DFT results

monoclinic CsRbAg₂HfSe₄ in P2, monoclinic, neutral vacant Hf site, 36-atom cell by HSE06 hybrid DFT -> computed widest gap near the Fermi level 1.751 eV, computed gap between filled and empty levels 0.643 eV, net spin moment of the cell 2 μB, largest spin moment on one atom 0.386 μB
stannite Cu₂HgSnSe₄ by r²SCAN50 -> computed widest gap near the Fermi level 2.951 eV, computed gap between filled and empty levels 2.951 eV [experimental value: band gap 0.17 eV (stannite, 300 K, direct)]
monoclinic CdIn₄Sb₄Se in Cm, monoclinic, neutral Ar interstitial, 30-atom cell by HSE06 hybrid DFT -> computed widest gap near the Fermi level 0.399 eV, computed gap between filled and empty levels 0.399 eV
Sr₂CaI₆, Te incorporated on the I sublattice (next to 2 Ca and 1 Sr) in a sheet, 1 in 18 by GGA-PBEsol -> computed widest gap near the Fermi level 2.474 eV, computed gap between filled and empty levels 0.729 eV
zinc-blende ZnSe in F-43m, C substituting for Se, 6.25% C by GGA-PBEsol (remark: doubtful: the moment doesn't fit the electron count, so bands are partly filled on this k-mesh) -> computed widest gap near the Fermi level 1.219 eV, computed gap between filled and empty levels 0.000 eV [experimental value: undoped ZnSe (sphalerite, F-43m): band gap 2.58 eV (at Γ)]
CdIn2S2Se2 in C2 by HSE06 hybrid DFT -> computed widest gap near the Fermi level 2.142 eV, computed gap between filled and empty levels 2.142 eV [experimental value: CdIn2S2Se2 (phase not stated): band gap 1.95 eV (298 K)]
hexagonal LuCuO₂ in P6₃/mmc, hexagonal, Sr incorporated on the Lu sublattice, 1 in 8 by HSE06 hybrid DFT (remark: doubtful: a hybrid seldom loses a moment, so this one has probably kept a false state from its start) -> computed widest gap near the Fermi level 3.462 eV, computed gap between filled and empty levels 0.000 eV, net spin moment of the cell 0.000 μB, largest spin moment on one atom 0.000 μB
zinc-blende MgSe in F4̄3m, cubic, Ge incorporated on the Mg sublattice, 1 in 27 by vdW-DF-C09 -> computed widest gap near the Fermi level 1.494 eV, computed gap between filled and empty levels 1.494 eV [experimental value: undoped MgSe (zincblende, F-43m): band gap 4.0 eV]